First-principles data

Task: estimate the G0W0@ωB97X-D3(BJ)//ωB97X-D3(BJ) result for gaseous Ru(CO)3(PMe3) (name: tricarbonyl(trimethylphosphine)ruthenium) (remark: not checked against measurements).
Answer: ionisation energy of occupied level 7, counted from the highest, degenerate levels grouped 14.6 eV, ionisation energy of occupied level 8, counted from the highest, degenerate levels grouped 14.7 eV, ionisation energy of occupied level 9, counted from the highest, degenerate levels grouped 14.9 eV, ionisation energy of occupied level 10, counted from the highest, degenerate levels grouped 15.1 eV, ionisation energy of occupied level 11, counted from the highest, degenerate levels grouped 15.3 eV and ionisation energy of occupied level 12, counted from the highest, degenerate levels grouped 15.5 eV

Q: What does DFT (r2SCAN) give for Rh_Ti in tetragonal STO (net magnetization 2 μB (q = +1), 1 μB (q = 0)) (remark: depends on the cell's size; may include a distortion of the host itself; this method missed its lab check)?
A: The ε(+1/0) − Ev is 0.59 eV and the Ec − ε(+1/0) is 1.72 eV.

Task: estimate the r2SCAN with semicore states result for an O atom (bonded to 4 In at 2.14 to 2.37 Å) in In-Ga-Zn oxide (amorphous, 3:1:1 metal atomic ratio) (pristine, quenched model 6) (remark: such values missed their lab check; a learned potential made the glass).
Answer: C_Q (e²qQ/h) of ¹⁷O -2.91 MHz

Task: estimate the DFT (LDA) result for wurtzite ZnS with Mg on 16.7% of the cation sites (stress-free, one quasi-random Zn40Mg8S48 cell, uniform polarization reversal through the layered hexagonal structure).
Answer: Ps = ΔP/2 along the c axis 64.4 μC cm⁻²

Q: What does hybrid DFT (HSE06) give for H-decorated N_Si near the interface of SiO₂ on Si(001), interface model 3 (z = 7.3 Å into Si, with z = 0 at interface 1) (remark: one site in one model; the passivant doesn't stay bonded at the defect; not checked against measurements)?
A: The binding energy referenced to interstitial hydrogen 8.3 Å inside the silicon (positive when bound, Fermi level at the silicon valence band edge) is 1.22 eV, the H binding energy referenced to an interstitial site 8.3 Å inside the Si (Fermi level at the center of the Si bandgap, positive if favorable) is 2.11 eV and the energy released on capture of an interstitial H atom from 8.3 Å inside the Si (EC − EF = 0 in Si) is 1.67 eV.

Task: estimate the DFT (r2SCAN) result for cleavage along a (100) plane doped with W at Ti sites in TiN (titanium mononitride) (Fm3̄m, no. 225) (2.79 W/nm² (1 per 4 in-plane primitive cells), charge-neutral cell, cleaved between planes 2.12 Å apart, Ti and N in the outermost layer of both faces).
Answer: unrelaxed separation energy at an opening displacement of 2.2 Å 3.366 J/m2 and decohesion energy for complete rigid separation 3.702 J/m2

Q: What does r2SCAN on HSE06 geometries give for C on O's site next to Sc on Hf's site in HfZrO4 (Pc) (polar orthorhombic phase, Hf and Zr in alternate (001) planes, charge 0, spin 1/2, on the O site with 2 Hf and 1 Zr at a mean 2.11 Å, about C1 symmetry, nucleus: Sc with 6 O at 2.03 to 2.28 Å and 1 C at 2.26 Å, part of the defect, 2.26 Å from the atom with the most spin) (remark: transition-metal guests' couplings missed their lab check; this charge is never the stable one)?
A: The ⁴⁵Sc isotropic hfc constant is -8.58 MHz and the b(⁴⁵Sc) (where A∥ = a + 2b) is 3.02 MHz.

Q: What does harmonic transition-state theory on rev-vdW-DF2 give for the reaction Cu(hfac)(cod)* → Cu(cyclo[CCH2CH2CHCHCH2CH2CH])(hfac)* + H* on Al-terminated θ-CuAl2(001) precovered with 1.6 hfac per nm² (1.83 nm² cell, cod: 1,5-cyclooctadiene, hfac: hexafluoroacetylacetonate) (remark: this method missed its lab check on clean surfaces' barriers; the surface itself rearranges; the layer rearranges into a higher form than its reference, and a lower one may exist; an adsorbed state may be short-lived; it may split as it lands; the barrier may be far too high, as the path may not begin at the reactant's lowest pose; may be too fast, as any rise to the separated fragments isn't counted)?
A: The log10(kf/s⁻¹) at 200 °C is -3.8, the log10(kf/s⁻¹) at 300 °C is -1.0 and the log10(kf/s⁻¹) at 400 °C is 1.0.

Q: What does hybrid DFT (HSE06) give for the Ga_Al-Hf_Al associate in AlN (aluminum nitride) (energetically preferred configuration in each charge state) (remark: not checked against measurements)?
A: The thermodynamic transition level ε(+1/0) relative to the valence band maximum at a hydrostatic volumetric strain of -1.5% is 4.961 eV, the thermodynamic transition level ε(+1/0) relative to the valence band maximum at a hydrostatic volumetric strain of +1.5% is 4.896 eV, the (+1/0) charge transition level above the VBM at -2% biaxial strain in the (001) plane is 5.089 eV, the ε(+1/0) − E_VBM for the lowest-energy orientation under [100] uniaxial stress at -1% strain is 4.956 eV and the ε(+1/0) − E_VBM for the lowest-energy orientation under [100] uniaxial stress at +1% strain is 4.889 eV.

Task: estimate the rev-vdW-DF2 result for the band of the rock of CH3 bonded to N (the highest in wavenumber of 3 such; 2 modes per cell) at the reacting site after the step SiMe2(NMe2)2 → SiMe2(NMe2)* + NMe2* on m-HfO₂(1̄11) surface without adsorbates (in-plane cell area of 1.3 nm²) (remark: such values missed their lab check in r2SCAN+rVV10; the product may have lower forms).
Answer: intensity-weighted band center in the harmonic approximation 1218 cm⁻¹

Task: estimate the RPBE//rev-vdW-DF2 result for Co(CO)₄ on CoSi₂(111) with Si termination and an Cl precoverage of 8.1 per nm² (in-plane cell area 1.12 nm²) (remark: the same calculation in rev-vdW-DF2 missed its lab check on clean surfaces; the surface itself rearranges).
Answer: energy of adsorption (negative = exothermic) 0.17 eV

Q: What does transition-state theory on HSE06//r2SCAN+rVV10 with r2SCAN+rVV10's prefactor give for an isolated Mg atom on F–Si(111) with one F bonded to every outermost Si atom (remark: the same calculation in r2SCAN+rVV10 missed its lab check on barriers; the program warned about an electronic state; an idealized termination; only a scale, as the barrier is under 3 kT)?
A: The adatom hop rate per path along the easy diffusion direction at 400 °C is 2.7e+11 s⁻¹.

Q: What does HSE06 on r2SCAN geometries give for an In atom (neighbours O at 2.08, 2.10 and 2.14 Å; nearest metal Zn at 2.96 Å; 3.41 Å from the defect) with the most spin in its sphere at an O vacancy holding one H (charge 0; as H on metal; the missing O was bonded to 4 Zn; nearest metals Zn at 1.8 Å, Zn at 2.2 Å, Zn at 2.8 Å, Zn at 2.9 Å and In at 3.4 Å) in In-Ga-Zn oxide (amorphous, 1:3:6 metal atomic ratio) (remark: a learned potential made the glass; it may ionize in a larger cell; this form is never the stable one in HSE06)?
A: The s-orbital spin population in the atom's PAW sphere is 0.239 electrons, the p-orbital spin population in the atom's PAW sphere is 0.053 electrons and the atomic d spin population ρd within the PAW radius is 0.005 electrons.

Q: What does optB88-vdW//rev-vdW-DF2 give for NiCl₂ on NiSi₂(111) with Si termination and an Cl precoverage of 8.7 per nm² (in-plane cell area 1.15 nm²) (remark: the same calculation in rev-vdW-DF2 missed its lab check on clean surfaces; the surface itself rearranges; it may split as it lands)?
A: The ΔΔE_ads vs. clean surface (positive = weaker binding) is 2.36 eV.

Q: What does hybrid DFT (HSE06) give for Zr_Al in α-aluminum oxide (R3̄c, no. 167) (net magnetization 0 μB (q = +1), 1 μB (q = 0))?
A: The ΔQ (+1/0) is 1.12 amu^½ Å and the largest single-atom relaxation between charge states +1 and 0 is 0.09 angstrom.

Task: estimate the DFT (r2SCAN) result for CdS (F-43m) (in shear on (111) along [1-10], other stresses relaxed) (remark: on a coarse k-mesh that may miss the band edges).
Answer: Eg at the highest stress reached with r2SCAN 1.18 eV